Computed values

Q: What does ωB97M-V//ωB97X-D3(BJ) give for the gas-phase dissociation AlCl3(SMe2) → AlCl2(SMe2) + Cl (remark: not checked against measurements)?
A: The bond dissociation energy at 0 K is 5.35 eV.

Q: What does r2SCAN-D4//ωB97X-D3(BJ) give for the dissociation of HCN into CN and H in the gas phase (parent molecule: hydrogen cyanide) (remark: not checked against measurements)?
A: The bond dissociation energy at 0 K is 5.31 eV.

Q: What does ωB97M-V//ωB97X-D3(BJ) give for the dissociation of CF₃CH₂I into CF₃CH₂ and I in the gas phase (parent molecule: 1,1,1-trifluoro-2-iodoethane) (remark: not checked against measurements)?
A: The bond dissociation energy at 0 K is 2.27 eV.

Task: estimate the r2SCAN-D4//ωB97X-D3(BJ) result for the gas-phase dissociation tmeda → CH2NMe2 + CH2NMe2 (parent molecule: tetramethylethylenediamine) (remark: not checked against measurements).
Answer: bond dissociation energy at 0 K 2.66 eV

Task: estimate the CCSD(T)//ωB97X-D3(BJ) result for the dissociation of InCl₂(NSi₂H₆) into InCl(NSi₂H₆) and Cl in the gas phase (remark: not checked against measurements).
Answer: bond dissociation energy at 0 K 3.79 eV

Q: What does ωB97M-V//ωB97X-D3(BJ) give for the dissociation of ZrCl₃(OCH₂CF₃) into ZrCl₂(OCH₂CF₃) and Cl in the gas phase (remark: not checked against measurements)?
A: The bond dissociation energy at 0 K is 4.94 eV.

Q: What does B2GP-PLYP-D3(BJ)//ωB97X-D3(BJ) give for the gas-phase dissociation SiMe(OEt) → Si(OEt) + CH3 (remark: not checked against measurements)?
A: The bond dissociation energy at 0 K is 3.05 eV.

Q: What does PBE0-D3(BJ)//ωB97X-D3(BJ) give for the gas-phase dissociation Me2S → SMe + CH3 (parent molecule: dimethyl sulfide) (remark: not checked against measurements)?
A: The bond dissociation energy at 0 K is 3.04 eV.

Task: estimate the PBE0-D3(BJ)//ωB97X-D3(BJ) result for the gas-phase dissociation iPr → CMe2 + H (parent molecule: isopropyl radical) (remark: not checked against measurements; a ground state's spin is unsure).
Answer: bond dissociation energy at 0 K 4.52 eV

Q: What does PBE0-D3(BJ)//ωB97X-D3(BJ) give for the dissociation of RuO₂F₂ into RuOF₂ and O in the gas phase (remark: not checked against measurements)?
A: The bond dissociation energy at 0 K is 3.49 eV.

Task: estimate the PBE0-D3(BJ)//ωB97X-D3(BJ) result for the gas-phase dissociation Ti(OMe)4(OH2) → Ti(OMe)3(OH2) + OCH3 (remark: not checked against measurements).
Answer: bond dissociation energy at 0 K 3.72 eV

Q: What does PBE0-D3(BJ)//ωB97X-D3(BJ) give for the gas-phase dissociation Te(OMe) → Te + OCH3 (remark: not checked against measurements)?
A: The bond dissociation energy at 0 K is 2.03 eV.